DFT results

formula & symmetry & case & theory & remark & result \\
\hline
monoclinic indium gallium zinc oxide & #10 & (F$_{i}$–H$_{i}$) defect complex, net charge 0, row-wise ordering of Ga and Zn atoms & r2SCAN meta-GGA & - & O Bader charge averaged over 3 atoms located 3.0 Å from the center of the defect -1.30 e; net atomic charge from Bader analysis for one Zn atom 3.0 Å from the center of the defect 1.39 e; net atomic charge from Bader analysis for one In atom 3.0 Å from the center of the defect 1.92 e; net atomic charge from Bader analysis for one Ga atom 3.1 Å from the center of the defect 1.92 e; net atomic charge from Bader analysis for one O atom 3.3 Å from the center of the defect -1.31 e; net atomic charge from Bader analysis for one O atom 3.4 Å from the center of the defect -1.27 e \\
(101) surface of α-cristobalite SiO$_2$ with a single-silanol density of 4.9 nm⁻² & - & O atom (in C3H10HfNO2; bonded to H and Hf; accepting an H bond from O; one of 2 alike) of the adsorbed product of the step O-Hf(NEtMe)2(OH)* + H2O → O-Hf(NEtMe)(OH)2* + HNEtMe (earlier: Hf(NEtMe)4 binds at O-H and loses NEtMe as HNEtMe, then H2O replaces the grafted group's NEtMe with OH, releasing HNEtMe), adsorbed at a surface density of 0.61 × 10¹⁴ per cm² & r2SCAN on r2SCAN+rVV10 geometries & the product may have lower forms & initial-state Bader charge of O (no core hole) -1.31 e; net Bader charge of the core-ionized oxygen atom, core-hole charge included -0.79 e; adsorbate's uptake of Bader electrons in response to core ionisation (overstates the charge transfer) 0.15; initial-state O 1s CLS range over like atoms (max − min) 0.05 eV \\